Computed values

We ran a mean-field microkinetic model on optB88-vdW//rev-vdW-DF2 (worse than guessing on published processes) on thermal ALD of CuAl2 on Al/Cu-terminated θ-CuAl2(101) from [Cu(iPr-amd)]2, then Al(N(CH3)2)3, then H2 (doses: 10 Pa for 2 s then 100 Pa for 10 s then 100 Pa for 10 s, with 5 s purges, iPr-amd: N,N'-diisopropylacetamidinate) (remark: this model missed its lab check; growth from the precursor alone may be false; the precursor already loosens a ligand as it lands; the model has no sink for the precursor's carbon, so any that stays limits growth; saturation is unsure, as dense layers rebuild the surface; no growth of CuAl2, with solid C favoured; that may be false, as this functional puts deposition too far uphill) and found that its net number of Al atoms deposited per unit area per cycle at 100 °C is 0.00 atoms/nm² and its net number of Cu atoms deposited per unit area per cycle at 100 °C is 0.0094 atoms/nm². We ran r2SCAN+rVV10//rev-vdW-DF2 on CH3CHNCH3 adsorbed on the NiSi (010) facet terminated by nickel and silicon (b axis shortest, c axis longest) (remark: the same calculation in rev-vdW-DF2 missed its lab check on binding energies) and found that its ΔG of adsorption at 200 °C and a pressure of 10 Pa, harmonic adsorbate model is -1.16 eV, its ΔG of adsorption at 300 °C and a pressure of 10 Pa, harmonic adsorbate model is -0.87 eV and its ΔG of adsorption at 400 °C and a pressure of 10 Pa, harmonic adsorbate model is -0.58 eV. We ran scalar-relativistic r2SCAN on a neutral Os atom interacting with a neutral Ir atom in vacuum (lowest-lying electronic state obtained) and found that its HOMO energy at 0.45 Å is -3.46 eV, its HOMO energy at 0.5 Å is -4.06 eV, its HOMO energy at 0.6 Å is -4.34 eV, its HOMO energy at 0.7 Å is -4.55 eV, its HOMO energy at 0.8 Å is -5.05 eV and its HOMO energy at 0.9 Å is -5.29 eV. We ran CCSD(T)//ωB97X-D3(BJ) on the gas-phase protolysis SiCl(CH3)(NH2)2 + NH3 → SiCl(NH2)3 + CH4 and found that its enthalpy change from reactants to products at 298 K is -66.0 kJ/mol. When a Ga atom (bonded to 4 O; 3.25 Å from the defect) at interstitial H (charge -1; as H on metal; nearest metals Ga at 1.7 Å, In at 2.3 Å, Ga at 2.9 Å, Ga at 3.2 Å and In at 3.3 Å) in amorphous In-Ga oxide (In:Ga = 3:1) is calculated with HSE06 on r2SCAN geometries (remark: such values missed their lab check; a learned potential made the glass; usually not the lowest form at this charge; the sign means little, as η is near 1), the ⁷¹Ga quadrupolar coupling constant C_Q is -21.2 MHz. We ran hybrid DFT (HSE06) on an O vacancy with added NH near the interface of nitrided SiO2 on the polar faces of 4H-SiC (0.9 Å into the amorphous SiO2 from interface 1, the Si face, (0001), of 4H-SiC against nitrided SiO2) (remark: one site in one model; a metastable level; the passivant doesn't stay bonded at the defect; includes a wider rearrangement of the stack; its rebonding leaves an atom further out short of a bond; this method missed its lab check) and found that its thermodynamic charge-state transition energy (+2/+1) measured from the valence band top of 4H-SiC is 1.01 eV and its thermodynamic charge-state transition energy (+1/0) measured from the valence band top of 4H-SiC is 0.77 eV. When the reaction Sn-O + H2 → Sn-H + H-O of one molecule with one Sn-O bond in a-ZnSnO3 (reacting Sn–O bond of 1.96 Å, one selected for a low-lying TS, attacked Sn 5-fold coordinated by O, leaving O with 2 Zn and 1 Sn neighbours at 104° and 124° to the bond, product state) is calculated with r2SCAN+rVV10 (remark: a learned potential made the glass; reducing the cations instead may be far more favourable; the attacked bond doesn't fully break), the Bader charge on the attacked Sn atom is 2.34 e, the Bader charge on the leaving O atom is -1.29 e, the Bader charge of the molecule's attacking hydrogen is -0.37 e and the net atomic charge of the transferred H from Bader analysis is 0.65 e. We ran PBEsol ΔSCF on r2SCAN geometries on a missing oxygen atom complexed with fluorine incorporated on the oxygen sublattice in rutile (TiO2) (charge +3, atom: Ti with 4 O at 1.76 to 1.91 Å and 1 F at 2.07 Å, 2.1 Å from the defect) (remark: such values missed their lab check, which had only other elements) and found that its Ti 2p XPS chemical shift relative to the defect-free host is -0.17 eV. We ran PBEsol on r2SCAN geometries on an extra Ir atom in borosilicate glass with four B to 15 Si (E_F = E_CBM − E_g/2) (remark: not checked against measurements; the glass is a bond-switching model) and found that its stable charge state q is 0.00 e. We ran rev-vdW-DF2 on a substitutional Nb atom in the topmost atomic layer of the stepped Rh(211) surface and found that its Nb height above the topmost atoms of the clean surface is 0.00 angstrom, its shift of Nb from its lattice site is 0.10 angstrom, its nearest-neighbor Nb–Rh distance is 2.52 angstrom, its Bader effective charge of Nb is 1.18 e and its Δr_max (host atoms) is 0.07 angstrom. When a Cl atom (in CH3Cl2Si; bonded to Si, and to Zr of the surface; one of 2 alike) of reacted SiMeCl3 (split into CH3Cl2Si (on O and Zr) and Cl (on Zr)) on bare monoclinic ZrO2(-111) (coverage 0.75 per nm²) is calculated with PBEsol ΔSCF on r2SCAN+rVV10 geometries (remark: its lab check passed, but had no case like this; other products may be lower), the BE(Cl 2p3/2) relative to E_vac of the surface prior to adsorption (single-line experimental calibration) is 205.33 eV. When the reaction Ni(CH2CHCH2)(Cp)* → Ni(Cp)* + CH2CHCH2* on Ni-terminated δ-Ni2Si(100) (axes b < a < c) precovered with 2.9 N(CH3)2 per nm² (simulation cell of 1.05 nm² in the surface plane) is calculated with RPBE//rev-vdW-DF2 (remark: the layer rearranges into a higher form than its reference, and a lower one may exist; an adsorbate's ring lies on the surface, and has nearly left its metal; the surface itself rearranges; the reactant is unbound in this method, so this means little), the forward activation barrier from the adsorbed reactant is 0.81 eV. We ran TASK on r2SCAN geometries on C-doped Si3Ge (P-4m2, 1.04% of Si sites substituted, 3.8×10²⁰ cm⁻³) (ordered alloy, periodic charge-neutral dopants, site bordering 4 Si, lattice of the undoped alloy from r2SCAN, site point group -42m, no spin-orbit coupling) (remark: not checked against measurements; another form is close in energy, and other methods may prefer it) and found that its VBM shift upon doping, with host-core alignment is -0.001 eV, its fraction of spectral weight preserved at the valence band edge is 98 %, its projection of the VBM state onto C is 0.6 %, its shift of the conduction band minimum on doping, referenced to the host atomic cores is -0.022 eV, its spectral weight P_Km(k) of the conduction band edge state is 98 % and its proportion of the CBM wavefunction residing on C is 0.0 %. When zirconium incorporated on the hafnium sublattice complexed with aluminum incorporated on the hafnium sublattice in monoclinic HfO2 (charge 0, spin 1/2, about C1 symmetry, nucleus: Zr with 7 O at 2.05 to 2.42 Å, part of the defect, 4.75 Å from the atom with the most spin) is calculated with PBEsol on HSE06 geometries (remark: a lower, rearranged state exists), the quadrupolar coupling constant of ⁹¹Zr is -36.6 MHz and the site spin magnetisation (Voronoi-cell integration) is -0.001 electrons. We ran DFT-PBEsol on diffusion of the pair of substitutional W and a vacancy on Al sites along the Σ5 (310)[001] symmetric tilt grain boundary in L12 Al3Sc (remark: not checked against measurements) and found that its energy change on moving the defect from bulk Al3Sc to the boundary (negative if energetically favourable) is -2.46 eV. We ran DFT (r2SCAN) on a Ga atom (bonded to 5 O; 3.92 Å from the defect) at interstitial H (charge +1; as a hydroxyl; nearest metals Ga at 2.3 Å, Ga at 2.5 Å, Ga at 2.5 Å, Ga at 2.7 Å and Ga at 3.2 Å) in amorphous In-Ga-O with In:Ga = 1:5 (remark: such values missed their lab check; a learned potential made the glass; the sign means little, as η is near 1) and found that its ⁷¹Ga quadrupolar coupling constant C_Q is -7.7 MHz and its asymmetry parameter of the nuclear quadrupole interaction is 0.94. When sulfur incorporated on the arsenic sublattice complexed with antisite gallium on the arsenic sublattice in zinc-blende GaAs in F-43m (charge 0, spin 1/2, about C1 symmetry, nucleus: Ga with 1 Ga at 2.37 Å and 3 As at 2.46 to 2.47 Å, 2.37 Å from the atom with the most spin) is calculated with PBEsol on HSE06 geometries (remark: sensitive to the k-mesh), the site spin magnetisation (Voronoi-cell integration) is 0.005 electrons. We ran TASK on interstitial H near the interface of Al2O3 on cation-terminated In0.5Ga0.5As(001) (7.3 Å into the In0.5Ga0.5As from interface 1, the upper cation-terminated (001) face of In0.5Ga0.5As against Al2O3, bonded to 1 As at charge +1, bonded to 1 Ga at charge -1) (remark: one site in one model; the same calculation in HSE06 missed its lab check) and found that its ε(+1/-1) − E_VBM, In0.5Ga0.5As is 0.64 eV. When a Ga atom (bonded to 4 O; to 5 O without the defect; 2.18 Å from the defect) at an O vacancy with one H 2.1 Å away (charge +1; as H on metal; the missing O was bonded to 3 Ga; the metals nearest to the vacant site are Ga at 1.9 Å, Ga at 2.2 Å, Ga at 2.4 Å, Zn at 2.6 Å and Zn at 2.7 Å) in amorphous Ga-Zn-O with Ga:Zn = 1:2 is calculated with DFT (r2SCAN) (remark: such values missed their lab check; a learned potential made the glass), the ⁷¹Ga quadrupolar coupling constant C_Q is -12.6 MHz and the asymmetry parameter of the nuclear quadrupole interaction is 0.33. We ran binary-encounter-Bethe (BEB) theory on G0W0 levels//ωB97X-D3(BJ) on gaseous AsO2Br (name: bromodioxoarsenic) (remark: this method missed its lab check) and found that its peak total electron-impact ionisation cross-section is 9.80 Å². We ran r2SCAN ΔSCF on HSE06 geometries on a Si atom (bonded to 4 O at 1.60 to 1.65 Å; 3.1 Å from the defect's centre; 1.7 Å into the amorphous SiO2 from the interface) at interstitial H (charge -1; 1.1 Å into the orthorhombic HfO2 from the interface) in a stack of interface model of orthorhombic HfO2(100) on a-SiO2 (remark: atoms' shifts narrowly missed their lab check; one small model of the interface; the frozen core made Si's shifts 12% too large in test molecules) and found that its Si 2p CLS vs. mean BE inside defect-free a-SiO2 is -1.10 eV. We ran PBE0-D3(BJ)//ωB97X-D3(BJ) on the gas-phase protolysis ScCp2Cl + HCl → ScCpCl2 + CpH (remark: the same calculation in ωB97M-V missed its lab check on activation energies; the saddle lies below the separated products) and found that its enthalpy barrier at 298 K with respect to the free reactants on the singlet potential energy surface is -6.4 kJ/mol. When O-segregated Cu(111)/W(110) coincidence interface (one solute per 1.11 nm² of interface, lattice-matched at 10:8 surface cells with a 5.3° twist, mismatch strain of -0.3% and -2.3% taken up by W) is calculated with DFT (r2SCAN) (remark: not checked against measurements; an idealized interface, with no sites tried inside the W; the conductor would break within itself first), the ΔE_FS of an interstitial solute, bulk Cu site to Cu fracture surface (negative if bound) is -1.91 eV. We ran r2SCAN+rVV10 + harmonic transition-state theory on rescaled r2SCAN geometries and vibrations on Cl_i migration in NbC in Fm-3m (host C pushed off its site and replaced by Cl in the relaxed initial state) (remark: not checked against measurements; the small cell strains the interstitial, raising its energy; the small cell strains the saddle, raising its energy; a lower path may have been missed; most of the impurity would be trapped at vacancies, so a measured diffusivity would be lower; reaching this path from the most stable site may cost more) and found that its log10 of the diffusion coefficient in m²/s at 100 °C is -64.2, its log10 of the diffusion coefficient in m²/s at 400 °C is -39.2, its log10 of the diffusion coefficient in m²/s at 800 °C is -27.6, its diffusion E_a (local Arrhenius slope, 400 °C) is 4.15 eV and its base-10 logarithm of the Arrhenius prefactor for diffusion in m²/s at 400 °C is -8.1. We ran r2SCAN+rVV10 on O-deficient orthorhombic Pca2_1 ZrO2 with uncompensated vacancies on 1.56% of the O sites (in-plane lattice fixed to that of the (001)-oriented polar phase under 0% biaxial strain, own lowest-energy orientation, Zr32O63 supercell) and found that its V per cation is 33.84 Å³ and its average in-plane normal stress, (σ_1 + σ_2)/2, tension positive is 0.0 GPa. We ran DFT (r2SCAN) on Si on Y's site in cubic Y2O3 in Ia-3 (on the Y site with 6 O neighbours at a mean 2.28 Å, net spin 1 μB at charge +2 and 0 μB at charge +1) (remark: such energies were too low in their lab check) and found that its classical (Franck-Condon) emission energy for radiative electron capture at charge +2 is 3.55 eV. We ran r2SCAN+rVV10 with HSE06 band edges on titanium incorporated on the aluminum sublattice in AlSb in F-43m (remark: unreliable, as a larger cell changes the relaxation energy greatly; this method missed its lab check on levels) and found that its E_rel (h⁺ capture at q = -1) is 0.06 eV. When COOH on (CH3)3CN-precovered Mo(110) (2.9 (CH3)3CN/nm²) (simulation cell of 1.75 nm² in the surface plane) is calculated with RPBE//rev-vdW-DF2 (remark: the same calculation in rev-vdW-DF2 missed its lab check on clean surfaces), the formation energy taking H2O(g), CH4(g) and H2(g) as reference states is 2.15 eV. We ran PBEsol on r2SCAN geometries on the recoil ejection of C from the surface of (0001) surface of graphite (outward normal recoil of the highest atom, an C with 3 C-C surface bonds, cell area 1.30 nm², 0 K) (remark: the same calculation in r2SCAN missed its lab check on differences between elements' cohesive energies) and found that its unrelaxed binding energy of C (cost of removal as a neutral atom, all atoms fixed) is 16.58 eV. When a Ga atom (bonded to 4 O; 3.76 Å from the defect) at two interstitial H from a split H2 (charge 0; as one H on metal and a hydroxyl; the metals nearest to either H are Zn at 1.9 Å, In at 1.9 Å, Ga at 2.4 Å, In at 2.5 Å and Zn at 3.2 Å) in reduced-density amorphous InGaZnO4 (ρ = 4.75 g cm⁻³) is calculated with DFT (r2SCAN) (remark: not checked against measurements; a learned potential made the glass; with the core hole its sign may differ), the initial-state Ga 1s core-level binding energy shift relative to the Ga average in the defect-free film is 0.36 eV and the ΔE_B(Ga 1s, initial state) with respect to the same site in the defect-free cell is 0.30 eV. We ran r2SCAN ΔSCF on r2SCAN+rVV10 geometries on a surface Si atom (bonded to 2 Si and 4 Ti, and to C of the adsorbate; 0.1 Å below the adsorbate-free surface's top heavy atom) beside intact adsorbed CH2 on TiSi2(001) (Strukturbericht C54, clean surface) (areal coverage of 0.64 per square nanometer) (remark: its lab check passed, but had no case like this; the thin slab distorts; the surface is metastable, as it has a lower form) and found that its Si 2p3/2 core-level binding energy (CLBE, Fermi-level reference, aligned to one measured peak) is 99.43 eV, its binding energy offset of the silicon 2p3/2 photoemission peak from the substrate's own peak is 0.45 eV, its initial-state contribution to the substrate-referenced silicon 2p3/2 binding-energy shift is 0.44 eV and its final-state term of ΔE_B(Si 2p3/2) relative to the substrate peak is 0.01 eV. When the reaction SiH2Cl* + H* → SiH2* + HCl(g) (elimination from an adsorbed fragment; the group's Cl leaves with the other site's H) at the two atoms of one dimer (Ge-SiH2Cl and Ge-H) on Ge(001)-(2×1):H surface, apart from the reacting sites (2.56 nm² slab cell) is calculated with r2SCAN+rVV10 (remark: not checked against measurements; a lower path may exist; the path's product lies well above the lowest), the backward barrier from the adsorbed products is 0.28 eV.